DFT results

tetragonal Sr2ScTaO6 (space group P4/mmm, #123) was studied in DFT (PBEsol), where its crystal density equals 6.256 g/cm3, its mean nearest-neighbour distance equals 2.128 Å, its unit cell dimension a equals 4.027 Å, its cell length c equals 8.135 Å and its mean distance d_avg of the 6 nearest atoms from the Ta site equals 1.991 Å.

cubic YMg4In (space group F-43m, #216) was studied in DFT-LDA, where its crystal density equals 3.579 g/cm3, its mean nearest-neighbour distance equals 3.075 Å, its unit cell dimension a equals 8.235 Å and its mean distance d_avg of the 6 nearest atoms from the Mg site equals 2.912 Å.

B2 ZrRu (space group Pm-3m, #221) was studied in DFT (PBE), where its crystal density equals 9.169 g/cm3, its mean nearest-neighbour distance equals 2.828 Å, its unit cell dimension a equals 3.266 Å and its mean distance d_avg of the 8 nearest atoms from the Zr site equals 2.828 Å. Experiment gives ZrRu (Pm-3m) a = 3.25 Å (CsCl type).

zinc-blende MgTe was studied in DFT-LDA, where its crystal density equals 3.881 g/cm3, its mean nearest-neighbour distance equals 2.764 Å, its unit cell dimension a equals 6.382 Å and its mean distance d_avg of the 4 nearest atoms from the Te site equals 2.764 Å. As measured, it has a = 6.42 Å (zincblende). As measured, MgTe (wurtzite, P63mc) has a density of 3.85 g/cm³.

HfTaGe2Si2 (space group C2) was studied in DFT (PBEsol), where its crystal density equals 9.878 g/cm3, its mean nearest-neighbour distance equals 2.617 Å, its unit cell dimension a equals 4.989 Å, its b-axis length equals 8.557 Å, its cell length c equals 5.070 Å and its cell angle beta (conventional cell) equals 119.4 °.

Within DFT (PBEsol), cubic LaPbAlTiO6 (space group F-43m, #216) (uniaxial strain ε = +3% along [001]) is found to have a crystal density of 7.450 g/cm3, a mean nearest-neighbour distance of 2.066 Å, a shortest Ti–neighbor distance in the first coordination shell of 1.933 Å, a longest Ti bond length in the first coordination shell of 1.995 Å and an average strain perpendicular to the loading direction of -0.838 %.

Within DFT-LDA, monoclinic PbGeS3 (space group Cm, #8) is found to have a crystal density of 5.230 g/cm3, a mean nearest-neighbour distance of 2.395 Å, a unit cell dimension a of 17.35 Å, a b-axis length of 3.527 Å, a cell length c of 8.313 Å and a cell angle beta (conventional cell) of 110.1 °. When PbGeS3 (monoclinic, P21/c) is measured, the density is 5.05 g/cm³.

fluorite-type SnO2 was studied in r2SCAN meta-GGA, where its crystal density equals 7.648 g/cm3, its mean nearest-neighbour distance equals 2.199 Å, its unit cell dimension a equals 5.077 Å and its mean distance d_avg of the 8 nearest atoms from the Sn site equals 2.199 Å. Measurements on SnO2 (cassiterite, P42/mnm) find a density of 6.99 g/cm³ (gem-quality mineral).

tetragonal CuInO2 (space group P4mm, #99) was studied in PBE+D3(BJ), where its crystal density equals 7.202 g/cm3, its mean nearest-neighbour distance equals 2.075 Å, its unit cell dimension a equals 3.960 Å, its cell length c equals 3.093 Å and its mean distance d_avg of the 4 nearest atoms from the In site equals 2.344 Å.

2H-CuGaO2 (space group P63/mmc, #194) was studied in DFT-LDA, where its crystal density equals 6.467 g/cm3, its mean nearest-neighbour distance equals 1.862 Å, its unit cell dimension a equals 2.942 Å, its cell length c equals 11.32 Å and its mean distance d_avg of the 6 nearest atoms from the Ga site equals 1.974 Å. When CuGaO2 (R-3m) is measured, the density is 6.034 g/cm³ (X-ray).

Within DFT (PBE), orthorhombic AuFeOTe (space group Cmme, #67) is found to have a crystal density of 8.515 g/cm3, a mean nearest-neighbour distance of 2.429 Å, a unit cell dimension a of 5.581 Å, a b-axis length of 5.666 Å, a cell length c of 9.778 Å and a mean distance d_avg of the 13 nearest atoms from the Te site of 3.333 Å.

L12 Fe3Pt (biaxially strained by +1.2% in the (001) plane) was studied in DFT (PBEsol), where its crystal density equals 11.95 g/cm3, its mean nearest-neighbour distance equals 2.599 Å, its shortest Fe–neighbor distance in the first coordination shell equals 2.599 Å, its longest Fe bond length in the first coordination shell equals 2.639 Å and its ε⊥ (normal to the (001) plane) equals -1.877 %.

Within DFT (PBEsol), TiFe (space group Pm-3m) (+1.2% biaxial strain in the (001) plane) is found to have a crystal density of 6.816 g/cm3, a mean nearest-neighbour distance of 2.541 Å, a shortest Fe–neighbor distance in the first coordination shell of 2.541 Å, a longest Fe bond length in the first coordination shell of 2.541 Å and an ε⊥ (normal to the (001) plane) of -0.559 %. Experimentally, unstrained TiFe (CsCl type, Pm-3m) has a density of 6.5 g/cm³.

Within DFT (PBE), Li4AgBr5 (space group I4/mmm) is found to have a crystal density of 4.014 g/cm3, a mean nearest-neighbour distance of 2.732 Å, a unit cell dimension a of 3.969 Å, a cell length c of 28.11 Å and a mean distance d_avg of the 6 nearest atoms from the Br site of 2.808 Å.

Within DFT (PBEsol), tetragonal NiCu2Al3 (space group P4/mmm, #123) is found to have a crystal density of 5.921 g/cm3, a mean nearest-neighbour distance of 2.514 Å, a unit cell dimension a of 2.903 Å, a cell length c of 8.876 Å and a mean distance d_avg of the 8 nearest atoms from the Ni site of 2.478 Å.

Within DFT (PBE), cubic WS3 (space group Pm-3m, #221) is found to have a crystal density of 4.527 g/cm3, a mean nearest-neighbour distance of 2.342 Å, a unit cell dimension a of 4.683 Å and a mean distance d_avg of the 2 nearest atoms from the S site of 2.342 Å.

Within DFT (PBE), monoclinic GeTi3O8 (space group C2, #5) is found to have a crystal density of 1.996 g/cm3, a mean nearest-neighbour distance of 1.789 Å, a unit cell dimension a of 8.305 Å, a b-axis length of 8.306 Å, a cell length c of 8.303 Å and a cell angle beta (conventional cell) of 90.01 °.

Within DFT (PBE), SrFeNSe2 (space group P4/mmm) is found to have a crystal density of 5.463 g/cm3, a mean nearest-neighbour distance of 2.379 Å, a unit cell dimension a of 5.194 Å, a cell length c of 3.554 Å and a mean distance d_avg of the 2 nearest atoms from the Se site of 2.597 Å.

Within DFT (PBEsol), monoclinic CaHg2ZrS4 (space group Pc, #7) is found to have a crystal density of 5.911 g/cm3, a mean nearest-neighbour distance of 2.543 Å, a unit cell dimension a of 6.748 Å, a b-axis length of 8.137 Å, a cell length c of 6.969 Å and a cell angle beta (conventional cell) of 104.0 °.

rhombohedral TiGaO3 (space group R3c, #161) was studied in DFT-LDA, where its crystal density equals 5.569 g/cm3, its mean nearest-neighbour distance equals 1.923 Å, its unit cell dimension a equals 5.038 Å, its cell length c equals 13.48 Å and its mean distance d_avg of the 6 nearest atoms from the Ga site equals 2.014 Å.

Within DFT (PBEsol), GaAs (space group P63/mmc) is found to have a crystal density of 6.325 g/cm3, a mean nearest-neighbour distance of 2.669 Å, a unit cell dimension a of 3.715 Å, a cell length c of 6.355 Å and a closest interatomic contact involving gallium of 2.669 Å. In the lab, GaAs (cubic, F-43m) shows a density of 5.32 g/cm³ (298 K).

hexagonal CdCaAsCl (space group P-6m2, #187) was studied in PBE+D3(BJ), where its crystal density equals 3.879 g/cm3, its mean nearest-neighbour distance equals 2.685 Å, its unit cell dimension a equals 4.650 Å, its cell length c equals 6.009 Å and its mean radius of the first coordination shell around the calcium site equals 2.685 Å.

Mo2S3Se (space group P3m1) was studied in rVV10, where its crystal density equals 5.343 g/cm3, its mean nearest-neighbour distance equals 2.473 Å, its unit cell dimension a equals 3.279 Å, its cell length c equals 12.25 Å and its mean distance d_avg of the 6 nearest atoms from the Mo site equals 2.486 Å.

Within r2SCAN meta-GGA, KYZr2O6 (space group P4/mmm) is found to have a crystal density of 4.907 g/cm3, a mean nearest-neighbour distance of 2.205 Å, a unit cell dimension a of 4.080 Å, a cell length c of 8.264 Å and a mean distance d_avg of the 6 nearest atoms from the Zr site of 2.068 Å.